First-principles data

When Mg$_{3}$ZrRh$_{4}$ [R$\bar{3}$m] is calculated with DFT (PBEsol), the density of electronic states g(E) within roughly 0.2 eV on either side of the Fermi level is 0.416 states/eV per atom, the shear modulus (VRH average) is 65.82 GPa, the Hill-averaged Young's modulus is 171.2 GPa, the elastic stiffness constant C$_{11}$ is 235.3 GPa, the elastic stiffness constant C$_{12}$ is 104.1 GPa and the elastic stiffness constant C$_{13}$ is 89.39 GPa.